DFT results

In3AlS6 (space group Cm), at 2 GPa | HSE06+D3 | computed VBM–CBM gap 1.51 eV
Ca2Ta2O7 (space group C2/m) | evGW0@r2SCAN | computed VBM–CBM gap 6.87 eV
germanium disulphide (space group Ibam, no. 72) | HSE06 | computed VBM–CBM gap 3.02 eV [observed: GeS2 (amorphous): optical gap 3.2 eV (298 K, approximate)]
Ti₂Sn₂Te₃SSe₄ (space group P1, no. 1), strained +1.2% in shear between [010] and [001] | HSE06 | computed VBM–CBM gap 0.93 eV